DFT results

the P-4m2 phase of InAlP₂ with cadmium substituted for 6.25% of its indium atoms (6.8×10²⁰ dopants per cm³) (neutral dopants arranged periodically in an ordered alloy, fixed undoped r2SCAN cell, without spin-orbit interaction) was studied in TASK on r²SCAN geometries (remark: not checked against measurements), where its EF depth below EV (undoped host in the RBA, same hole density p) equals 0.220 eV and its D(EF) for rigid bands of the pure host at matched hole density equals 6.5e+21 per eV per cm³.
BAs (F-43m) at a substitutional C doping level of 5.7×10²⁰ cm⁻³ (As-site dopant fraction x = 1.56%) (periodic neutral impurities, r2SCAN lattice of the undoped host, spin-orbit coupling neglected) was studied in LAK on r²SCAN geometries (remark: not checked against measurements), where its depth of the Fermi level below the VBM equals 0.244 eV and its EC − EF equals 1.952 eV.
zinc-doped γ-InSe, R3m, with Zn substituting for 6.25% of the In atoms (1.1×10²¹ /cm³) (layered bulk, q = 0 dopants in a periodic supercell, site adjacent to 3 Se and 1 In on the −z side of its layer, cell fixed at the host r2SCAN+rVV10 lattice, dopant site 3m, spin-orbit coupling not included) was studied in r²SCAN on r²SCAN+rVV10 geometries (remark: not checked against measurements; another form is close in energy, and other methods may prefer it), where its EF depth below EV (undoped host in the RBA, same hole density p) equals 0.465 eV and its D(EF) for rigid bands of the pure host at matched hole density equals 4.1e+21 per eV per cm³.
arsenic-doped γ-InSe, R3m, with As substituting for 6.25% of the Se atoms (1.1×10²¹ /cm³) (bulk, neutral dopants in a periodic supercell, site with 3 In neighbors below the layer midplane (along z), pristine r2SCAN+rVV10 lattice constants, 3m site symmetry, SOC neglected) was studied in HSE06 on r²SCAN+rVV10 geometries (remark: not checked against measurements; another form is close in energy, and other methods may prefer it), where its depth of the Fermi level below the VBM equals 0.341 eV and its EC − EF equals 1.228 eV.